{"formula": "TiNiCo4", "sg": "F-43m", "xc": "DFT-PBEsol", "ΔHf [eV per atom]": -0.12}
{"formula": "Cd5Ag", "sg": "P4/mmm", "xc": "MACE-MPA-0 (machine-learned potential)", "ΔHf [eV per atom]": -0.01}
{"formula": "NaTbO2", "sg": "I41/amd", "case": "+0.5% biaxial strain in the (001) plane", "xc": "PET-OMat-S (machine-learned potential)", "V/N [Å3/atom]": 14.2}
{"formula": "HfMoSi2C4", "sg": "P3m1", "case": "+2% biaxial strain in the (0001) plane", "xc": "HSE03", "strain energy [meV per atom]": 12.31, "direction-averaged in-plane stress σip (positive for tension) [GPa]": 7.765}
{"formula": "Na2TeBr4I2", "sg": "I4/m", "xc": "DFT-PBEsol", "ΔHf [eV per atom]": -0.94}
{"formula": "Ca2BiBr", "sg": "R-3m", "case": "-1% uniaxial strain along [0001]", "xc": "DFT (LDA)", "lowest zone-center optical phonon frequency (negative if imaginary) [cm-1]": 54.15}
{"formula": "Ca2AuO2Br", "sg": "R-3m", "xc": "DFT-PBEsol", "zero-frequency electronic refractive index (directional average)": 2.100, "optical birefringence (extraordinary minus ordinary)": -0.052}
{"formula": "Ga3AlBP5", "sg": "R3m", "case": "-0.75% uniaxial strain along [11-20]", "xc": "r²SCAN+SOC", "theoretical direct band gap [eV]": 0.949}
{"formula": "Sc2HfIn3", "sg": "P4/mmm", "xc": "DFT-r2SCAN", "V/N [Å3/atom]": 21.9}
{"formula": "CuAu5", "sg": "Cmmm", "xc": "vdW-DF3-opt2", "DOS within ~0.2 eV of EF [states/eV per atom]": 0.268}
{"formula": "Pd5In7", "sg": "I4mm", "xc": "SevenNet-l3i5 (machine-learned potential)", "V/N [Å3/atom]": 21.3}
{"formula": "TaWCo4", "sg": "Cmmm", "xc": "DFT-PBEsol", "DOS within ~0.2 eV of EF [states/eV per atom]": 1.586, "spin polarization P close to the Fermi level [%]": -63.92, "highest spin moment of any atom [Bohr magnetons]": 0.741}
{"formula": "ordered InP0.75Sb0.25", "sg": "Pmm2", "xc": "DFT-PBEsol", "Hill-averaged shear modulus GH [GPa]": 28.01, "E_VRH [GPa]": 72.45, "ν (Hill average)": 0.293, "calculated Vickers hardness (empirical relation) [GPa]": 4.229, "longitudinal wave velocity of the polycrystalline aggregate [km/s]": 4.338, "polycrystalline transverse sound velocity [km/s]": 2.346}
{"formula": "Hg3BeSe2Te2", "sg": "Pmm2", "xc": "PET-OMat-S (machine-learned potential)", "ΔHf [eV per atom]": -0.22}
{"formula": "ZrS", "sg": "P4/nmm", "case": "+1% biaxial strain in the (001) plane", "xc": "HSE03", "DOS within ~0.2 eV of EF [states/eV per atom]": 0.556, "strain energy [meV per atom]": 0.728, "direction-averaged in-plane stress σip (positive for tension) [GPa]": 1.430}
{"formula": "NaLiRaSnSe4", "sg": "I-4", "case": "+3.6% uniaxial strain along [001], other dimensions held", "xc": "DD-PBE0", "theoretical direct band gap [eV]": 3.343}
{"formula": "RbAgTl2BrCl3", "sg": "Pm", "case": "on the lattice of RbKTl2BrCl3", "xc": "RS-DDH", "theoretical bandgap [eV]": 4.66}
{"formula": "Mg2Cd3Se2Te3", "sg": "Imm2", "xc": "SevenNet-l3i5 (machine-learned potential)", "lowest zone-center optical phonon frequency (negative if imaginary) [cm-1]": 29.80}
{"formula": "TiCo4Ag3", "sg": "I4/mmm", "xc": "DFT-r2SCAN", "remark": "doubtful", "V/N [Å3/atom]": 14.0}
{"formula": "2H-GaAs", "xc": "DFT-HSE06", "theoretical direct band gap [eV]": 1.347, "measured": "GaAs (F-43m): band gap = 1.42 eV (300 K, bulk)"}
{"formula": "AlN", "sg": "F-43m", "case": "+2.4% shear strain between [001] and [110]", "xc": "WC", "theoretical bandgap [eV]": 3.11, "measured": "unstrained AlN (zinc blende, F-43m): band gap = 5.34 eV (indirect)"}
{"formula": "Mn2Hg2SeTe3", "sg": "P3m1", "xc": "DFT-HSE06", "remark": "not the ground state", "highest spin moment of any atom [Bohr magnetons]": 4.688}
{"formula": "Na6OTe2", "sg": "Fm-3m", "xc": "N12", "remark": "doubtful", "harmonic average of the effective mass of holes over crystal directions [m₀]": 1.401}
{"formula": "wurtzite BeSe", "sg": "P63mc", "xc": "HLE16", "theoretical bandgap [eV]": 4.48, "measured": "BeSe (F-43m): band gap = 4.0 eV"}